Calculated properties

At the one-shot HSE06 on r2SCAN+rVV10 orbitals and geometries level, a substrate-free ZrO2 film with a thickness of 6 cation layers, cut parallel to the (100) plane of the polar Pca21 crystal (polar axis along c, 2 HCl adsorbed on each surface per 26 Å² cell) (remark: not checked against measurements; sensitive to the arrangement of H; the k-mesh can miss a band edge) shows an ionization energy averaged over both surfaces of 8.66 eV, a mean electron affinity of the two faces of 3.96 eV and a calculated band-gap energy (counting any surface states) of 4.69 eV.